First-principles data

Compound  Space group  Case  Method  Remark  Result
Si at the Σ13(431)[-111] symmetric tilt GB in bcc W  -  on W sites, solute coverage 0.98 atoms/nm²  r2SCAN  -  shortest silicon-tungsten distance 2.49 Å; silicon solute charge by Bader partitioning -0.57 e; segregation-induced normal expansion of the grain boundary, relative to the undecorated boundary -0.05 Å
molybdenum silicide (Mo3Si)  No. 223  P_{i} migration  RPBE + harmonic transition-state theory on rescaled r²SCAN geometries and vibrations  not checked against measurements; most of the impurity would be trapped at vacancies, so a measured diffusivity would be lower  common logarithm of the diffusion constant in m² s⁻¹ at 100 °C -8.6; common logarithm of the diffusion constant in m² s⁻¹ at 400 °C -8.1; common logarithm of the diffusion constant in m² s⁻¹ at 800 °C -7.8; apparent activation energy of the diffusion coefficient at 400 °C 0.09 eV; log10 of the diffusion pre-exponential factor D0 (m²/s) at 400 °C -7.4
dissociation NH3* → NH2* + H* on the Mo(110) surface precovered with 1.1 toluene molecules per nm²  -  slab cell with a surface area of 1.75 nm²  harmonic transition-state theory on rev-vdW-DF2  this method missed its lab check on clean surfaces' barriers; any barrier to entering the layer is left out  log₁₀ of the reaction probability per gas-surface collision at 300 °C, without blocking by the layer -0.3
vanadium aluminum carbide (V2AlC)  No. 194  Mg interstitial  RPBE on r²SCAN geometries  not checked against measurements; it pushes an atom of Al off its site  dissolution energy of Mg, referenced to bulk Mg 4.39 eV
ZnS (wurtzite), Mg content 4.17% of cation sites  -  0 GPa, Zn46Mg2S48 quasirandom supercell, single configuration, one polar domain  LDA  not checked against measurements  piezoelectric coefficient d33 2.3 pm/V; piezoelectric coefficient d31 -1.5 pm/V; piezoelectric coefficient d15 -4.0 pm/V; clamped-film piezoelectric coefficient d33,f along c 1.36 pm/V
Pca2_1 ZrO2 (010) slab in vacuum (6 cation layers)  -  polarization along c, 2×1 supercell of 54 Å², unpassivated, 1 Al on Zr sites plus 1 H_i, dopants at the surface cation layer  r²SCAN on r²SCAN+rVV10 geometries  the same calculation in r2SCAN+rVV10 missed its lab check  solute segregation energy E_segr from the film's mid-thickness (negative for favourable segregation) -1.219 eV per Al
amorphous In-Ga-Zn oxide (In:Ga:Zn = 1:1:2)  -  Zn atom (neighbours O at 1.87, 1.96 and 1.98 Å; nearest metal In at 3.19 Å; 2.28 Å from the defect) at an O vacancy (charge +2; the missing O was bonded to 2 In and 2 Zn; nearest metals Zn at 2.3 Å, In at 2.3 Å, In at 2.4 Å, Zn at 2.9 Å and Zn at 3.2 Å)  LAK on r²SCAN geometries  such values missed their lab check; a learned potential made the glass; includes a lasting rearrangement of the glass  C_Q (e²qQ/h) of ⁶⁷Zn 50.1 MHz; η (EFG) 0.56
β-Ga2O3  -  Si–N defect pair (Si_{Ga}–N_{O}), charge 0, at a 4-fold site of O and a 4-fold site of Ga, Cs symmetry, local vibrational mode: the 4th highest of 4  r2SCAN  its lab check passed, but had no case like this; may lie within the host's longitudinal optical band  harmonic frequency 818 cm^-1; harmonic vibrational frequency with the defect's ¹⁴N replaced by ¹⁵N 817 cm^-1